* orthorhombic YSi2N3 (Pnma): r²SCAN average volume per atom 12.7 Å^3/atom
* monoclinic PtAu2MoO6 (C2/c): r²SCAN average volume per atom 15.4 Å^3/atom